Computed values

Crystal  Space group  Method  Bulk modulus [GPa]
GdRu₃C  Pm-3m  r²SCAN  228
sodium gadolinium sulfide  R-3m  r²SCAN  48
NaBeN  Cmce  r²SCAN+rVV10  84
palladium tetrafluoride  R-3  r²SCAN  44